compound; symmetry; functional; longitudinal speed of sound in a polycrystal [km/s]; transverse speed of sound in a polycrystal [km/s]; elastic Debye temperature [K]
Na3TaSe3S; Cm; HSE; 2.882; 1.288; 137.1